First-principles data

| compound | case | functional | remark | adsorption energy for molecular (undissociated) adsorption, negative if favorable [eV] |
|---|---|---|---|---|
| amorphous SiO2 with 4.1×10¹⁴ OH/cm² | (1,3-cyclohexadiene)(p-cymene)ruthenium adsorbed on a full inhibitor layer of acetic acid (bound by AcOH + OH* → C2H3O2* + H2O; 3.4 per nm²), less one molecule per cell,, supercell area of 1.45 nm² | HSE06-D3(BJ)//r²SCAN+rVV10 | not checked against measurements; one patch of a glass that a learned potential made; the slab has a lower form | -0.99 |